Calculated properties

| crystal | system | functional | remark | activation barrier (from the adsorbed state) [eV] |
|---|---|---|---|---|
| amorphous SiO2 with 1.4 free OH per nm² | etch step (*O)3Si(OH) + HF(g) + HF(g) → (*O)2SiF(OH) + *OH + HF(g) (HF breaking the Si-O back bond, with a second HF as the proton's relay), at the Si that starts bonded to O at 1.62, O at 1.63, O at 1.65 and O at 1.66 Å, whose 1.66 Å bond breaks, 1.45 nm² cell | RPBE//r²SCAN+rVV10 | r2SCAN+rVV10 missed its lab check on barriers; a higher saddle may lie on the way; one patch of a glass that a learned potential made; one site of one small amorphous model; the barrier may be largely the molecule's release from another site; the surface is metastable, as it has a lower form | 0.91 |